Compound & Symmetry & Method & Alloy formation enthalpy from the Cm parent compounds Cd$_4$Se$_3$Te and Cd$_4$Se$_3$S [meV/atom] \\
\hline
Cd12Se9Te2S & Cm & GGA-PBEsol & -2.769 \\